DFT results

crystal	space group	system	method	remark	result
monoclinic gallium oxide	-	Te at the O position (Te_{O}), most stable configuration of each charge state	HSE	not checked against measurements	lowest diagonal component of the elastic dipole tensor in its principal axes, for charge state +2 and a Fermi level at the valence band edge (positive if it swells the crystal) 11.5 eV; elastic dipole P_mid (intermediate eigenvalue, positive for outward expansion of the crystal), charge +2, E_F = VBM 22.8 eV; P_max(q = +2, E_F = E_VBM), largest eigenvalue of the elastic dipole tensor (positive = expansion) 31.6 eV
α-quartz SiO2	P3221	Sb on Si's site, charge -1	r²SCAN	such values missed their lab check	initial-state O 1s core-level binding-energy shift relative to the perfect crystal, averaged over 2 atoms 2.0 Å from the defect center -1.69 eV; initial-state O 1s core-level binding-energy shift relative to the perfect crystal, averaged over 2 atoms 2.1 Å from the defect center -2.35 eV; initial-state Si 2p core-level binding-energy shift relative to the perfect crystal, averaged over 2 atoms 3.1 Å from the defect center -1.44 eV; initial-state O 1s core-level binding-energy shift relative to the perfect crystal, averaged over 2 atoms 3.3 Å from the defect center -0.76 eV; initial-state Si 2p core-level binding-energy shift relative to the perfect crystal, averaged over 2 atoms 3.3 Å from the defect center -1.14 eV; O 1s BE(defective) − BE(pristine), initial state only, 2-atom mean for the lower-valued of 2 kinds of site at 3.6 Å from the defect centre -0.82 eV
gas-phase reaction Ta(N(CH3)2)5 → Ta(CH3NCH2)(N(CH3)2)3 + HN(CH3)2	-	-	ωB97M-V//PBE0-D3(BJ)	this method missed its lab check on main-group barriers	single-step activation enthalpy at 298 K 143.6 kJ/mol
hydroxylated bixbyite In2O3(111) with 3.4 bridging OH/nm²	-	reaction OH* + EtSH → SEt* + H2O (surface group's replacement), surface supercell of 1.78 nm²	ωB97M-V//r2SCAN+rVV10	not checked against measurements	adsorption energy before reaction (negative if bound) -0.84 eV; reaction energy from separated reactants to separated products -0.67 eV; E_rxn with the gaseous product still adsorbed, relative to the separated reactants -1.41 eV; desorption energy E_des (gaseous product) 0.73 eV
bare CoSi2(111), ending in a Si-Co-Si trilayer	-	MoO2Cl2 adsorbed, 1.10 nm² cell	r2SCAN+rVV10	the adsorbed molecule has a nearly broken bond	shift in the slab cell's dipole moment caused by adsorption (positive end towards vacuum counted as positive) -0.28 e Å; work function change upon adsorption 0.46 eV; zero-point energy (ZPE) contribution to the adsorption energy 0.06 eV; entropy change on adsorption (harmonic approximation, 250 °C, 1 bar) -209 J/(mol K)
aqueous conversion of [Ce(C2H4NO2)(OH)(H2O)5]⁺ (distorted dodecahedral, doublet, ligand bound by 1 amine N and 1 carboxyl O) to [Ce(C2H4NO2)(OH)(H2O)3]⁺ (octahedral, doublet, ligand bound by 1 amine N and 1 carboxyl O)	-	balanced by liquid water; ligand, in any protonation state: glycinate	ωB97M-V/SMD//B3LYP-D4 with no outer waters	not checked against measurements	standard Gibbs energy change at 25 °C 5.5 kJ/mol
reaction H2O* + O* → 2 OH* on Si-terminated C49-TiSi2(021) (axes a < c < b)	-	-	r2SCAN+rVV10//rev-vdW-DF2	not checked against measurements	ΔE of reaction with adsorbates at infinite separation -1.21 eV
unsupported 8-cation-layer slab model of the (0001) surface of α-Al2O3 (corundum, R-3c)	-	O exchanged for NH on both surfaces at 1 per 20 Å² each, indexed to lattice parameters 4.8, 4.8 and 13.0 Å	r2SCAN+rVV10	not checked against measurements	surface energy (mean of both faces, relative to the crystal and free NH3 and H2O at 0 K) 3.44 J m-2; energy relative to the bulk α (corundum, R-3c) phase and free NH3 and H2O at 0 K 523.7 meV per cation; E_sub per O replaced by NH (referenced to the clean slab, NH3 consumed, H2O formed, negative if favored) 1.567 eV
gaseous SiH3(hmds)	-	hmds: bis(trimethylsilyl)amido	PBE0-D3(BJ)	-	μ 0.98 D; energy of the highest-lying occupied molecular orbital -7.02 eV; calculated E_gap (HOMO-LUMO) 6.71 eV; zero-point vibrational energy 668.9 kJ/mol; molar entropy under standard conditions of pressure, 298 K 557 J/(mol K); calculated harmonic wavenumber of the strongest IR absorption band 957 1/cm
beta-silicon nitride	P63/m, hexagonal	Zn at the Si position (Zn_{Si}), most stable configuration of each charge state	r²SCAN	not checked against measurements	defect relaxation volume in charge state -2 at E_F = E_VBM 9.3 Å3; relaxation volume (charge state -2, electron reservoir at the CBM) 4.7 Å3; dE_f/dε_∥ ((001) biaxial strain, tension positive, charge state -2, E_F = E_VBM) -207 meV/%; minimum ∂E_form/∂ε over orientations, uniaxial tension along [100] with lateral relaxation, charge state -2, Fermi level at E_v -87 meV/%; strain coefficient of the formation energy (tension positive) for uniaxial loading along [100] with free lateral relaxation, most positive over orientations, charge -2, Fermi level at E_V -23 meV/%
dissociative attachment process e + ZrCl3(NCO) → Cl⁻ + ZrCl2(NCO) in the gas phase	-	-	B2GP-PLYP-D3(BJ)//ωB97X-D3(BJ)	not checked against measurements	thermochemical reaction threshold ΔE(0 K) 1.48 eV
aqueous cleavage of the B-O bond of B(OH)2-OSi(OH)3 (a cluster model of borosilicate glass) by F⁻ with NH4⁺	-	explicit solvation by 3 extra waters, 1 molar etchant in preassociated form, associative channel	B3LYP-D4/C-PCM	this method missed its lab check	ΔG at 25 °C from the lower to the upper of the two points defining the ωB97M-V barrier 53.5 kJ/mol